Relaxed structures from a DFT study of Ge on Al's site at the Sb core of the 90° Shockley partial in AlSb (F-43m)

They can include metastable forms and reference structures, such as a clean host or a free molecule. Learned potentials proposed many of the starting structures, and made any amorphous part.

The defect in the dipole's cell (Al287GeSb288, charge -1), relaxed in r2SCAN:
576
Lattice="21.3824 -21.4636 0.0156 23.9224 21.4636 -0.0279 0 0 17.4789" pbc="T T T"
Sb 22.245 -18.337 0.017
Al 24.742 -17.435 0.02
Sb 24.631 -14.756 0.015
Sb 17.067 -14.745 0.011
Al 19.595 -13.851 0.016
Al 27.118 -13.818 0.01
Sb 11.952 -11.189 0.019
Sb 19.561 -11.17 0.013
Sb 27.085 -11.154 0.01
Al 22.088 -10.278 0.012
Sb 22.13 -7.601 0.012
Sb 29.613 -7.619 0.019
Al 9.371 -6.67 0.019
Al 17.09 -6.694 0.006
Al 24.653 -6.696 0.01
Al 32.104 -6.725 0.036
Sb 32.176 -4.074 0.037
Sb 9.277 -3.99 0.022
Sb 17.22 -4.016 0.003
Sb 24.767 -4.023 0.016
Al 4.177 -3.121 0.016
Al 19.787 -3.129 0.009
Al 27.285 -3.101 0.01
Sb 20.158 -0.468 0.006
Sb 27.635 -0.444 -0.003
Al 1.25 0.455 0.037
Al 22.684 0.458 -0.003
Sb 23.025 3.124 0.008
Sb 30.65 3.065 -0.007
Sb 38.583 3.087 0.009
Sb 15.633 3.263 0
Al 33.266 3.89 0.039
Al 25.566 4.032 0.007
Al 41.101 4.038 -0.009
Al 18.127 4.077 0.009
Sb 33.316 6.612 0.016
Sb 18.204 6.732 0.009
Sb 25.687 6.71 0.006
Al 20.705 7.615 0.004
Al 28.226 7.597 0.01
Al 35.856 7.557 -0.008
Sb 20.727 10.283 0.004
Sb 28.264 10.28 0.003
Al 15.721 11.125 0.016
Al 23.232 11.186 -0.003
Al 30.799 11.172 0.009
Sb 15.68 13.781 0.044
Sb 23.189 13.861 -0.009
Sb 30.771 13.859 -0.004
Al 18.178 14.685 -0.019
Al 25.7 14.759 -0.009
Sb 25.586 17.435 -0.019
Al 20.553 18.314 -0.016
Sb 3.797 -0.453 0.102
Al 8.661 0.431 0.067
Al 34.696 -3.287 0.168
Al 15.093 0.674 0.326
Sb 35.171 -0.674 0.616
Al 12.73 0.662 1.409
Sb 37.822 -0.651 1.914
Sb 13.321 -3.893 2.025
Al 13.261 -6.6 2.121
Sb 31.247 -0.478 2.119
Sb 11.937 3.173 2.063
Al 7.063 4.076 2.146
Al 9.47 7.632 2.127
Sb 18.485 -18.322 2.194
Al 20.996 -17.421 2.202
Sb 20.869 -14.747 2.198
Sb 28.362 -14.725 2.176
Al 15.744 -13.895 2.196
Al 23.381 -13.856 2.197
Sb 15.745 -11.19 2.191
Sb 23.34 -11.18 2.195
Sb 30.825 -11.18 2.175
Al 33.341 -10.355 2.186
Al 18.285 -10.283 2.2
Al 25.846 -10.273 2.199
Al 10.693 -10.239 2.207
Sb 33.337 -7.712 2.18
Sb 18.33 -7.593 2.207
Sb 25.877 -7.602 2.197
Sb 10.708 -7.523 2.2
Al 20.874 -6.704 2.2
Al 28.384 -6.706 2.198
Sb 5.495 -3.996 2.209
Sb 21.001 -4.025 2.211
Sb 28.483 -4.036 2.189
Al 38.253 -3.28 2.169
Al 30.993 -3.152 2.212
Al 15.966 -3.068 2.169
Al 23.542 -3.113 2.2
Al 8.021 -3.042 2.247
Sb 23.859 -0.445 2.206
Al 19.039 0.439 2.228
Al 26.403 0.475 2.168
Al 42.821 0.477 2.167
Sb 4.604 3.115 2.188
Sb 19.295 3.113 2.195
Sb 26.819 3.133 2.193
Al 37.166 3.883 2.181
Al 21.804 4.025 2.198
Al 29.406 3.995 2.186
Al 14.38 4.156 2.153
Sb 37.123 6.607 2.174
Sb 21.925 6.701 2.192
Sb 29.498 6.686 2.192
Sb 14.446 6.801 2.183
Al 32.059 7.549 2.209
Al 16.964 7.605 2.191
Al 24.441 7.612 2.191
Sb 16.973 10.261 2.197
Sb 24.482 10.291 2.186
Sb 32.09 10.263 2.191
Al 19.47 11.162 2.187
Al 27.005 11.192 2.187
Sb 19.423 13.828 2.179
Sb 26.979 13.874 2.181
Al 21.919 14.74 2.176
Al 29.505 14.785 2.184
Sb 21.808 17.411 2.167
Al 24.296 18.327 2.166
Sb 23.953 21 2.181
Al 35.833 -6.855 2.277
Sb 16.544 -0.447 2.264
Al 5.11 0.459 2.262
Sb 34.514 3.017 2.281
Sb 35.797 -4.213 2.373
Sb 7.711 -0.367 2.42
Al 33.725 0.435 2.553
Sb 12.772 -0.405 3.942
Al 38.91 0.445 4.201
Sb 14.507 -7.522 4.343
Al 12.164 -3.003 4.269
Sb 41.502 -0.46 4.272
Al 30.091 0.45 4.299
Sb 15.547 3.119 4.321
Sb 38.557 3.106 4.345
Al 41.098 4.023 4.341
Al 10.735 4.118 4.273
Sb 10.718 6.775 4.299
Al 20.547 18.336 4.338
Sb 22.252 -18.335 4.387
Al 24.751 -17.434 4.39
Sb 17.062 -14.76 4.376
Sb 24.625 -14.763 4.382
Al 19.591 -13.863 4.38
Al 27.122 -13.867 4.376
Sb 11.957 -11.188 4.386
Sb 19.561 -11.182 4.379
Sb 27.071 -11.2 4.377
Al 22.086 -10.288 4.38
Al 29.573 -10.325 4.363
Al 14.484 -10.234 4.367
Sb 29.57 -7.674 4.372
Sb 22.127 -7.61 4.38
Al 32.087 -6.885 4.372
Al 17.071 -6.66 4.391
Al 24.643 -6.699 4.379
Al 9.453 -6.546 4.391
Sb 32.079 -4.256 4.362
Sb 39.479 -4.094 4.382
Sb 17.164 -3.971 4.404
Sb 24.769 -4.026 4.379
Sb 9.483 -3.812 4.397
Al 4.149 -3.133 4.384
Al 19.754 -3.11 4.396
Al 27.289 -3.118 4.371
Sb 3.782 -0.462 4.385
Sb 27.573 -0.449 4.366
Al 15.27 0.429 4.422
Al 1.256 0.46 4.371
Al 22.678 0.459 4.424
Sb 23.034 3.125 4.384
Sb 30.655 3.09 4.4
Sb 8.24 3.257 4.364
Al 18.054 4.001 4.37
Al 25.572 4.039 4.377
Sb 33.317 6.636 4.423
Sb 18.169 6.675 4.372
Sb 25.699 6.72 4.374
Al 13.212 7.644 4.369
Al 20.674 7.582 4.374
Al 28.24 7.613 4.371
Al 35.867 7.56 4.368
Sb 13.206 10.292 4.375
Sb 20.709 10.255 4.369
Sb 28.29 10.305 4.368
Al 15.729 11.103 4.391
Al 23.215 11.169 4.371
Al 30.829 11.22 4.367
Sb 15.713 13.748 4.418
Sb 23.173 13.845 4.363
Sb 30.839 13.928 4.361
Al 18.182 14.703 4.372
Al 25.684 14.746 4.362
Sb 25.566 17.421 4.354
Al 34.51 -3.311 4.544
Sb 20.129 -0.448 4.475
Al 33.284 3.926 4.472
Al 8.826 0.666 4.703
Sb 33.992 -0.69 5.027
Al 11.185 0.654 5.788
Sb 31.382 -0.661 6.346
Sb 37.925 -0.502 6.44
Sb 11.91 3.169 6.441
Sb 15.769 -11.155 6.548
Sb 30.827 -11.184 6.544
Al 13.258 -6.6 6.55
Sb 13.312 -3.891 6.544
Al 30.955 -3.287 6.534
Al 38.217 -3.18 6.543
Al 42.756 0.455 6.482
Al 14.401 4.045 6.52
Sb 14.43 6.717 6.542
Al 9.477 7.62 6.499
Sb 19.43 13.808 6.549
Sb 26.967 13.854 6.545
Al 21.916 14.75 6.544
Al 29.491 14.756 6.541
Sb 21.803 17.427 6.529
Al 24.293 18.339 6.535
Sb 23.945 21.015 6.519
Sb 18.455 -18.336 6.561
Al 20.975 -17.437 6.569
Sb 20.855 -14.759 6.57
Sb 28.359 -14.719 6.577
Al 23.37 -13.868 6.569
Al 15.793 -13.846 6.562
Sb 23.328 -11.191 6.568
Al 18.307 -10.27 6.564
Al 25.835 -10.289 6.558
Al 33.334 -10.327 6.575
Al 10.696 -10.24 6.571
Sb 33.33 -7.681 6.589
Sb 18.351 -7.589 6.561
Sb 25.86 -7.62 6.565
Sb 10.708 -7.526 6.572
Al 35.84 -6.852 6.605
Al 20.892 -6.703 6.569
Al 28.368 -6.746 6.553
Sb 28.441 -4.084 6.563
Sb 5.469 -4.031 6.558
Sb 21.024 -4.028 6.565
Al 7.982 -3.067 6.562
Al 23.566 -3.116 6.57
Al 15.924 -3.035 6.612
Sb 23.925 -0.452 6.586
Al 4.896 0.449 6.61
Al 18.823 0.45 6.645
Al 26.449 0.482 6.573
Sb 4.598 3.126 6.564
Sb 19.266 3.108 6.564
Sb 26.815 3.144 6.568
Sb 34.733 3.085 6.649
Al 21.79 4.013 6.564
Al 29.383 4.023 6.564
Al 37.273 4.007 6.568
Al 7.066 4.084 6.576
Sb 21.918 6.693 6.56
Sb 29.491 6.708 6.564
Sb 37.189 6.696 6.55
Al 16.944 7.567 6.558
Al 24.437 7.6 6.559
Al 32.042 7.597 6.58
Sb 16.97 10.224 6.567
Sb 24.478 10.279 6.554
Sb 32.083 10.295 6.56
Al 19.466 11.142 6.554
Al 27.002 11.174 6.553
Sb 35.808 -4.209 6.651
Sb 7.382 -0.445 6.66
Sb 16.212 -0.363 6.783
Al 35.467 0.487 6.873
Sb 11.151 -0.431 8.301
Al 11.794 -3.031 8.63
Al 10.746 4.102 8.638
Al 27.116 -13.821 8.747
Sb 27.083 -11.156 8.746
Al 14.497 -10.263 8.739
Al 29.592 -10.287 8.724
Sb 14.541 -7.568 8.712
Sb 29.61 -7.622 8.738
Al 17.096 -6.69 8.748
Sb 39.471 -4.11 8.71
Sb 17.227 -4.012 8.745
Sb 41.627 -0.466 8.704
Sb 27.766 -0.446 8.69
Al 30.369 0.441 8.684
Al 39.09 0.409 8.651
Sb 8.303 3.121 8.729
Sb 30.7 3.106 8.721
Sb 38.574 3.072 8.743
Sb 15.632 3.264 8.739
Al 41.094 4.027 8.732
Sb 18.202 6.735 8.749
Sb 25.689 6.71 8.749
Sb 10.71 6.758 8.682
Al 13.211 7.615 8.727
Al 20.702 7.619 8.745
Al 35.872 7.573 8.739
Sb 13.203 10.276 8.74
Sb 20.725 10.286 8.743
Sb 28.266 10.277 8.744
Al 15.727 11.093 8.749
Al 23.23 11.19 8.737
Sb 23.186 13.865 8.73
Sb 30.771 13.86 8.736
Al 18.175 14.693 8.726
Al 25.698 14.761 8.73
Sb 25.582 17.437 8.721
Al 20.545 18.322 8.716
Sb 22.241 -18.339 8.756
Al 24.739 -17.436 8.759
Sb 17.065 -14.752 8.753
Sb 24.629 -14.758 8.754
Al 19.593 -13.854 8.757
Sb 11.959 -11.177 8.761
Sb 19.563 -11.17 8.756
Al 22.09 -10.277 8.755
Sb 22.137 -7.598 8.761
Al 9.371 -6.67 8.759
Al 24.663 -6.692 8.759
Al 32.105 -6.736 8.754
Sb 32.185 -4.08 8.753
Sb 9.277 -3.99 8.763
Sb 24.789 -4.014 8.761
Al 4.174 -3.12 8.755
Al 19.795 -3.124 8.756
Al 27.317 -3.103 8.751
Sb 3.785 -0.453 8.837
Sb 20.174 -0.464 8.756
Al 8.662 0.43 8.808
Al 1.232 0.452 8.768
Al 22.708 0.457 8.759
Sb 23.028 3.124 8.751
Al 25.569 4.032 8.756
Al 33.306 3.956 8.788
Al 18.125 4.08 8.751
Sb 33.324 6.659 8.752
Al 28.23 7.592 8.755
Al 30.799 11.173 8.752
Sb 15.695 13.739 8.765
Al 34.708 -3.282 8.871
Al 15.089 0.676 9.067
Sb 35.188 -0.673 9.243
Al 12.728 0.662 10.15
Sb 37.815 -0.643 10.747
Sb 13.321 -3.893 10.764
Sb 11.936 3.173 10.804
Sb 18.478 -18.325 10.937
Al 20.989 -17.422 10.942
Sb 20.87 -14.746 10.939
Sb 28.359 -14.723 10.916
Al 15.748 -13.894 10.939
Al 23.383 -13.852 10.938
Sb 15.75 -11.187 10.932
Sb 23.348 -11.175 10.937
Sb 30.816 -11.183 10.906
Al 18.29 -10.279 10.942
Al 25.856 -10.267 10.935
Sb 33.327 -7.697 10.943
Sb 18.337 -7.588 10.949
Sb 25.902 -7.595 10.948
Sb 10.708 -7.523 10.941
Al 20.882 -6.698 10.945
Al 28.41 -6.68 10.91
Al 13.261 -6.599 10.861
Sb 5.493 -3.995 10.948
Sb 28.509 -4.016 10.944
Al 38.249 -3.273 10.914
Al 31.029 -3.158 10.94
Al 15.966 -3.067 10.907
Al 23.567 -3.104 10.945
Sb 23.947 -0.442 10.94
Al 26.532 0.455 10.918
Al 42.797 0.47 10.9
Sb 4.603 3.117 10.927
Sb 19.295 3.117 10.935
Sb 26.844 3.125 10.928
Al 37.172 3.878 10.924
Al 21.805 4.028 10.938
Al 29.43 3.978 10.945
Al 7.062 4.076 10.886
Al 14.381 4.15 10.895
Sb 37.133 6.605 10.917
Sb 21.926 6.704 10.93
Sb 29.51 6.675 10.931
Sb 14.451 6.793 10.927
Al 9.469 7.624 10.866
Al 16.966 7.604 10.935
Al 24.442 7.613 10.932
Sb 16.977 10.259 10.942
Sb 24.482 10.292 10.925
Sb 32.091 10.267 10.935
Al 19.472 11.167 10.927
Al 27.005 11.192 10.926
Sb 19.425 13.835 10.92
Sb 26.978 13.875 10.919
Al 21.919 14.747 10.915
Al 29.504 14.785 10.924
Sb 21.798 17.417 10.904
Al 24.287 18.331 10.903
Sb 23.937 21.003 10.912
Al 33.326 -10.366 10.953
Al 10.695 -10.238 10.951
Al 35.865 -6.898 10.994
Sb 35.824 -4.289 11.034
Sb 21.02 -4.017 10.953
Al 8.019 -3.042 10.986
Sb 31.342 -0.488 10.962
Sb 16.544 -0.447 11.001
Al 19.037 0.443 10.967
Al 5.105 0.459 10.996
Sb 34.524 3.048 11.001
Al 32.065 7.555 10.96
Sb 7.707 -0.367 11.157
Al 33.827 0.445 11.186
Sb 12.769 -0.406 12.681
Al 12.162 -3.004 13.008
Sb 41.541 -0.452 13.048
Al 38.94 0.41 12.996
Al 10.735 4.117 13.013
Sb 10.719 6.775 13.039
Sb 22.255 -18.328 13.125
Al 24.755 -17.424 13.128
Sb 17.062 -14.766 13.118
Sb 24.637 -14.748 13.122
Al 19.59 -13.863 13.122
Al 27.137 -13.845 13.117
Sb 11.959 -11.194 13.128
Sb 19.566 -11.181 13.12
Sb 27.094 -11.166 13.119
Al 22.092 -10.283 13.121
Al 29.612 -10.313 13.106
Al 14.483 -10.235 13.107
Sb 22.141 -7.605 13.121
Sb 29.602 -7.628 13.121
Sb 14.506 -7.523 13.082
Ge 32.115 -6.759 13.128
Al 17.069 -6.659 13.129
Al 24.659 -6.686 13.123
Al 9.452 -6.546 13.13
Sb 39.475 -4.083 13.131
Sb 17.166 -3.97 13.14
Sb 24.797 -4.015 13.124
Sb 9.481 -3.813 13.136
Al 4.145 -3.132 13.121
Al 19.756 -3.107 13.129
Al 27.32 -3.096 13.139
Sb 3.779 -0.46 13.119
Sb 27.699 -0.442 13.137
Al 1.254 0.464 13.1
Al 22.701 0.456 13.138
Sb 15.549 3.113 13.059
Sb 23.041 3.124 13.117
Sb 38.548 3.08 13.095
Sb 8.239 3.258 13.103
Al 18.053 4.004 13.111
Al 25.584 4.03 13.113
Al 41.08 4.013 13.086
Sb 18.17 6.678 13.117
Sb 25.704 6.713 13.109
Al 13.215 7.635 13.109
Al 20.676 7.584 13.113
Al 28.244 7.608 13.108
Al 35.869 7.551 13.111
Sb 13.219 10.286 13.115
Sb 20.711 10.257 13.107
Sb 28.292 10.302 13.104
Al 15.741 11.109 13.137
Al 23.216 11.172 13.109
Al 30.829 11.218 13.111
Sb 23.174 13.848 13.101
Sb 30.838 13.926 13.101
Al 18.192 14.718 13.114
Al 25.684 14.748 13.1
Sb 25.562 17.423 13.09
Al 20.547 18.345 13.083
Sb 32.156 -4.101 13.167
Al 34.676 -3.27 13.197
Sb 35.095 -0.695 13.151
Sb 20.144 -0.446 13.2
Al 15.268 0.425 13.158
Sb 30.671 3.07 13.153
Al 33.284 3.908 13.216
Sb 33.323 6.624 13.165
Sb 15.723 13.754 13.163
Al 30.28 0.39 13.261
Al 8.824 0.667 13.441
Al 11.183 0.654 14.527
Al 42.803 0.462 15.232
Sb 11.911 3.168 15.18
Al 9.48 7.618 15.24
Sb 18.459 -18.333 15.302
Al 20.978 -17.432 15.309
Sb 20.863 -14.753 15.309
Sb 28.361 -14.714 15.317
Al 15.778 -13.862 15.3
Al 23.379 -13.858 15.309
Sb 15.762 -11.167 15.286
Sb 23.342 -11.179 15.307
Sb 30.827 -11.182 15.295
Al 18.3 -10.276 15.301
Al 25.851 -10.27 15.303
Al 33.33 -10.332 15.293
Al 10.694 -10.244 15.31
Sb 33.337 -7.66 15.321
Sb 18.346 -7.594 15.297
Sb 25.897 -7.598 15.299
Sb 10.706 -7.529 15.311
Al 35.863 -6.8 15.338
Al 20.886 -6.704 15.302
Al 28.406 -6.68 15.332
Al 13.255 -6.601 15.288
Sb 5.467 -4.03 15.296
Sb 21.019 -4.03 15.298
Sb 28.51 -4.024 15.322
Sb 13.31 -3.892 15.282
Al 7.981 -3.066 15.301
Al 23.561 -3.115 15.303
Al 38.24 -3.147 15.304
Al 15.922 -3.037 15.348
Sb 23.918 -0.453 15.309
Sb 31.703 -0.507 15.322
Sb 37.942 -0.478 15.27
Al 4.894 0.45 15.346
Al 26.444 0.471 15.294
Sb 4.599 3.129 15.302
Sb 19.268 3.106 15.3
Sb 26.819 3.136 15.304
Al 14.404 4.037 15.257
Al 21.793 4.011 15.296
Al 29.391 4.022 15.308
Al 37.238 3.96 15.306
Al 7.067 4.087 15.315
Sb 14.437 6.707 15.277
Sb 21.92 6.691 15.296
Sb 29.491 6.708 15.302
Sb 37.175 6.662 15.293
Al 16.945 7.574 15.302
Al 24.44 7.597 15.293
Al 32.045 7.581 15.323
Sb 16.971 10.235 15.319
Sb 24.478 10.277 15.29
Sb 32.084 10.284 15.302
Al 19.471 11.142 15.293
Al 27.002 11.174 15.289
Sb 19.437 13.806 15.286
Sb 26.967 13.854 15.282
Al 21.922 14.75 15.285
Al 29.49 14.757 15.28
Sb 21.805 17.425 15.27
Al 24.296 18.339 15.277
Sb 23.978 21.018 15.268
Sb 35.819 -4.166 15.405
Al 30.997 -3.061 15.357
Sb 7.38 -0.445 15.397
Al 18.825 0.448 15.37
Sb 34.699 3.004 15.386
Sb 16.213 -0.365 15.517
Al 35.324 0.36 15.542
Sb 11.151 -0.431 17.04
Al 30.205 0.39 17.31
Sb 14.536 -7.575 17.45
Al 11.794 -3.031 17.369
Al 39.181 0.45 17.387
Al 10.748 4.103 17.377
Sb 10.712 6.759 17.423
Al 14.49 -10.271 17.475
Al 29.594 -10.283 17.479
Sb 39.481 -4.123 17.455
Sb 41.682 -0.469 17.452
Sb 8.304 3.122 17.467
Al 13.214 7.615 17.451
Sb 13.208 10.275 17.458
